First-principles data

Br4ClISc2 [Cm] was studied in MACE-MPA-0+D3(BJ) (machine-learned potential), where its formation enthalpy equals -2.01 eV atom⁻¹. LiLu2TaO6 [P21/c] was studied in LDA (remark: doubtful: it includes the strain energy of another functional's geometry), where its formation enthalpy equals -3.49 eV atom⁻¹. Within r2SCAN+D3(BJ), matlockite-type BiIO is found to have a formation enthalpy of -1.22 eV atom⁻¹. AlAsGa4P4 [R3m] was studied in SOGGA (remark: doubtful: it includes the strain energy of another functional's geometry), where its formation enthalpy equals -0.37 eV atom⁻¹. Mg2N2Zr [P-3m1] was studied in r2SCAN+SOC, where its formation enthalpy equals -1.20 eV atom⁻¹. Within r2SCAN, Ag3FO4Se [P-43m] is found to have a formation enthalpy of -0.66 eV atom⁻¹. AlH6KLiNa [F-43m] was studied in RPA@r2SCAN, where its formation enthalpy equals -0.34 eV atom⁻¹. Within vdW-DF2, S6SnTiZr [Cm] is found to have a formation enthalpy of -1.19 eV atom⁻¹. Within AM05, B4TaV [P6/mmm] (remark: doubtful: it includes the strain energy of another functional's geometry) is found to have a formation enthalpy of -0.81 eV atom⁻¹. Within LDA, As2B4InN3 [R3m] (remark: doubtful: it includes the strain energy of another functional's geometry) is found to have a formation enthalpy of -0.05 eV atom⁻¹. Within WC, Ru3Ta5 [Cmmm] (remark: doubtful: it includes the strain energy of another functional's geometry) is found to have a formation enthalpy of -0.29 eV atom⁻¹. O6SeSr2Zn [Fm-3m] was studied in HSE06, where its formation enthalpy equals -1.83 eV atom⁻¹.